First-principles data

RhGe2 (space group I4/mcm)
functional: HISS
volume: 15.2 Å³/atom